Simulation summary

r²SCAN run on Sr2Zr7O16 (#148) finished: calculated least direct gap slope with log volume = -2.77 eV, hydrostatic bulk modulus = 187 GPa
HSE06 run on Rb2NaCrOF5 (#42) finished: calculated least direct gap = 2.65 eV
r²SCAN run on Ti2AlSn (#123) finished: states at Fermi level with spin-orbit coupling = 0.59 per eV per atom
r2SCAN+rVV10 run on Fr3BrF2 (#71) finished: electrons per atom (filled shells, Br 4p) = 5.8, band centre from the valence band top (filled shells, Br 4p) = -0.28 eV, electrons per atom (filled shells, F 2p) = 5.8, band centre from the valence band top (filled shells, F 2p) = -0.89 eV